DFT results

crystal & theory & remark & Allen-Feldman thermal conductivity at 300 K [W/m-K] & thermal diffusivity α at 300 K [mm²/s] \\
\hline
amorphous Ge$_{39}$Se$_{54}$Te$_7$ & r2SCAN+rVV10 & a learned potential made the glass; this method failed its lab check; its conductivities tend to be low & 0.157 & 0.118 \\